DFT results

In2GeF6 (C2/m)
functional: DFT (PBEsol)
hole mass (harmonic mean over directions): 1.017 m_e
median energy of the optical transitions: 4.936 eV

SnS2 (Fd-3m)
functional: DFT (r2SCAN)
volume: 24 Å³ per atom